Calculated properties

DFT-r2SCAN predicts that Ca2AgF6 (P-1) has an average volume per atom of 13.6 Å3/atom.